Simulation summary

PBEsol run on wurtzite ZnO co-doped with Na (8.33% of cation sites) and In (8.33% of cation sites), fully relaxed, one Zn40Na4In4O48 SQS, uniform switching through the layered hexagonal (P6_3/mmc) structure (remark: the same calculation in r2SCAN+rVV10 missed its lab check; real films switch at far lower fields) finished: intrinsic coercive field for forward switching, from the steepest slope of the energy path = 13.1 MV/cm, intrinsic switching field from the maximum slope of the energy path, backward = 11.1 MV/cm
HSE06 on r²SCAN geometries run on GaAlAs2 in the P-4m2 structure with 6.25% substitution of Al by Si (6.8×10²⁰ cm⁻³), ordered alloy, periodic dopants in charge state q = 0, undoped lattice parameters from r2SCAN, w/o SOC (remark: this method missed its lab check) finished: calculated band gap change of the undoped host at the same electron concentration in a jellium background = -0.018 eV
r²SCAN+rVV10 on rescaled rev-vdW-DF2 geometries run on O out-diffusion at the Pd(111) surface, oxygen at 1.7 atoms per nm², moving from its lowest energy minimum at depths of 2.15 to 4.3 Å to its lowest at depths up to 2.15 Å (remark: not checked against measurements; not the effective barrier, as the route passes a lower minimum that would trap the atom) finished: energy of the saddle point relative to the starting site, without zero-point energy = 1.06 eV
ωB97M-V/SMD//B3LYP-D4 run on HF2⁻-mediated Si–Ge bond scission in the SiGe model cluster Si(SiH3)2(OH)-GeH3 in water, microsolvated by 3 extra waters, 1 mol/L etchant, associative route (remark: this method missed its lab check; ωB97M-V's barriers for Ge and SiGe are far above those from measured etch rates) finished: maximum Gibbs energy rise from the reactants or any minimum to a later transition state at 25 °C = 49.3 kJ/mol, log10(k_Eyring/s⁻¹) per bond at 25 °C with 1 mol/L etchant = 4.2, log_10 of the per-bond second-order Eyring rate constant (M⁻¹ s⁻¹) at 25 °C in the dilute limit = 4.2